Simulation summary

Al2Ge2O7 in C2/m, No. 12 was studied in DFT-r2SCAN, where its elastic constant C44 equals 89.3 GPa, its elastic constant C55 equals 73.5 GPa, its elastic constant C66 equals 85.1 GPa, its elastic constant C15 equals 40.0 GPa, its elastic constant C25 equals -8.4 GPa and its elastic constant C35 equals -26.4 GPa.
Within DFT-r2SCAN, Na3YSc2S6 in C2/m is found to have a cell volume per atom of 21.0 Å³ per atom.
Within DFT-r2SCAN, TiGaAl in I41/amd is found to have a L* (CIELAB colour) of 78, an a* coordinate in CIELAB color space of -2, a b* coordinate in CIELAB colour space of 7 and a colour coordinate C* (CIELAB) of 8.
RbKSb2S4 in C2 was studied in r2SCAN+rVV10, where its valence-band separation Ev1 − Ev2 equals 0.48 eV.
Within DFT-r2SCAN, W2Ni5Ir2 in P-1 is found to have an intensity reflection coefficient at 450 nm of 62 %, an intensity reflection coefficient at 550 nm of 60 %, an intensity reflection coefficient at 633 nm of 61 % and an intensity reflection coefficient at 650 nm of 61 %.
Within r2SCAN shifted to the HSE06 gap, SrPd2P3 in P21/c, No. 14 is found to have a long-wavelength limit of the optical refractive index n∞ of 4.12, an ε∞ of 17.0, a refractive index n (λ = 589 nm) of 3.68, a long-wavelength birefringence of 0.740, a birefringence Δn at 589 nm of 1.004 and a photon energy hν at the 1 per micron onset of direct absorption of 0.73 eV.
ZrRhCu in Imm2, No. 44 was studied in DFT-r2SCAN, where its mean atoms-in-molecules (AIM) charge on Zr equals 1.59 e, its mean atoms-in-molecules (AIM) charge on Rh equals -1.15 e and its mean atoms-in-molecules (AIM) charge on Cu equals -0.44 e.
Fe2Pt3Cu in P4/mmm, No. 123 was studied in DFT-r2SCAN, where its Fermi-level density of states equals 0.60 per eV per atom.
Within DFT-r2SCAN, In2GaSn3 in Cmmm is found to have a calculated energy gap including spin-orbit interaction of 0.00 eV.
YPt5Ge2 in Immm, No. 71 was studied in DFT-r2SCAN, where its 4d-projected local density of states at the Fermi level per eV per yttrium atom equals 0.47, its 5d-projected local density of states at the Fermi level per eV per platinum atom equals 0.42, its 4s-projected local density of states at the Fermi level per eV per germanium atom equals 0.057 and its 4p-projected local density of states at the Fermi level per eV per germanium atom equals 0.34.
TlBCl4 in P-421c was studied in r2SCAN+rVV10 shifted to the HSE06 gap, where its long-wavelength limit of the optical refractive index n∞ equals 1.81, its ε∞ equals 3.29, its refractive index n (λ = 589 nm) equals 1.85, its long-wavelength birefringence equals 0.032, its birefringence Δn at 589 nm equals 0.035 and its Abbe number Vd equals 35.
Y2AlSn in P21/m, No. 11 was studied in DFT-r2SCAN, where its plasma energy ħω_p equals 3.04 eV, its √⟨v_F²⟩ equals 3.74 ×10⁵ m/s, its product of electrical resistivity ρ and carrier mean free path λ equals 20.9 ×10⁻¹⁶ Ω m², its lowest Drude plasma frequency equals 1.74 eV, its plasma frequency along the direction where it is highest equals 4.34 eV and its ρ0λ along the best axis equals 10.5 ×10⁻¹⁶ Ω m².